Q: What does PBEsol on r²SCAN+rVV10 geometries give for an orthorhombic (Pca2_1) Hf0.5Zr0.5O2(001) ferroelectric capacitor with O-terminated RuO2(100) electrodes at zero bias (8 cation planes thick, ordered alloy, rutile RuO2 strained to fit the film, abrupt single-domain model, polarization counted from cubic fluorite, with 1/2 N added for each outermost cation at its top interface, polarized toward the top interface) (remark: the same calculation in HSE06 missed its lab check; sensitive to spin)?
A: The electron barrier height for polarization directed away from the interface is 3.21 eV, the electron Schottky barrier height with polarization pointing toward the interface is 2.91 eV, the Φp (P pointing away from the interface) is 0.89 eV and the hole barrier Φh at the interface with positive bound polarization charge is 1.19 eV.

Q: What does LDA on r²SCAN+rVV10 geometries give for a shorted capacitor of wurtzite AlN (0001) between Ru(0001) electrodes (16 cation planes thick, hcp Ru strained to fit the film, abrupt single-domain model) (remark: the same calculation in HSE06 missed its lab check; sensitive to the k-mesh)?
A: The electron barrier height for polarization directed away from the interface is 2.64 eV, the electron Schottky barrier height with polarization pointing toward the interface is 2.78 eV, the Φp (P pointing away from the interface) is 1.69 eV and the hole barrier Φh at the interface with positive bound polarization charge is 1.55 eV.

Task: estimate the PBEsol on r²SCAN+rVV10 geometries result for a shorted metal-ferroelectric-metal structure of Pca2_1 Hf0.5Zr0.5O2(001) with Au(110) as top and bottom electrodes (idealized single-domain stack with sharp interfaces, ordered alloy film of 8 cation planes, its in-plane lattice imposed on cubic close-packed Au, polarization taken as the change from cubic fluorite) (remark: the same calculation in HSE06 missed its lab check; the electrode is strained by up to 6.0%; an electrode reconstructed).
Answer: electron barrier height for polarization directed away from the interface 2.71 eV, electron Schottky barrier height with polarization pointing toward the interface 2.78 eV, Φp (P pointing away from the interface) 1.40 eV and hole barrier Φh at the interface with positive bound polarization charge 1.33 eV

Q: What does PBEsol on r²SCAN+rVV10 geometries give for an orthorhombic (Pca2_1) Hf0.5Zr0.5O2(001) ferroelectric capacitor with Ti-terminated TiN(111) electrodes at zero bias (8 cation planes, ordered alloy model, TiN in the rock-salt structure strained to fit the film, abrupt interfaces with a single polar domain, P counted from cubic fluorite, top-interface first electrode plane with its metal swapped for Ta, polarized toward the top interface) (remark: the same calculation in HSE06 missed its lab check)?
A: The electron barrier height for polarization directed away from the interface is 0.78 eV, the electron Schottky barrier height with polarization pointing toward the interface is 1.11 eV, the Φp (P pointing away from the interface) is 3.27 eV and the hole barrier Φh at the interface with positive bound polarization charge is 2.94 eV.

Q: What does RPBE on r²SCAN+rVV10 geometries give for a shorted metal-ferroelectric-metal structure of Pca2_1 Hf0.5Zr0.5O2(111) with Ru(0001) as top and bottom electrodes (6 cation planes thick, ordered alloy, hcp Ru strained to fit the film, abrupt single-domain model, polarization counted from cubic fluorite, with Mo in place of all the outermost cations and 1 O added for each outermost cation at its top interface, polarized toward the top interface) (remark: the same calculation in HSE06 missed its lab check; rough, as the potential in the film isn't linear; the film became distorted at an interface)?
A: The electron barrier height for polarization directed away from the interface is 1.79 eV, the electron Schottky barrier height with polarization pointing toward the interface is 2.10 eV, the Φp (P pointing away from the interface) is 2.43 eV and the hole barrier Φh at the interface with positive bound polarization charge is 2.12 eV.